1. SnTi<sub>6</sub>N<sub>3</sub> [P6<sub>3</sub>/mmc]: DFT (r2SCAN) density 5.64 g/cm³, energy above competing phases 111 meV/atom, cohesive energy 5.84 eV/atom, states at Fermi level 0.49 per eV per atom
2. Fe<sub>2</sub>LaRaO<sub>5</sub> [Pmma]: r²SCAN+U density 7.26 g/cm³, energy above competing phases 0 meV/atom
3. Zn<sub>2</sub>Mg<sub>6</sub>TeSe<sub>2</sub>S<sub>5</sub> [P-4m2]: DFT (r2SCAN) density 3.15 g/cm³, energy above competing phases 34 meV/atom, cohesive energy 3.58 eV/atom
4. HfBe<sub>2</sub>F<sub>8</sub> [I4<sub>1</sub>/acd]: DFT (r2SCAN) density 4.32 g/cm³, energy above competing phases 40 meV/atom, cohesive energy 5.63 eV/atom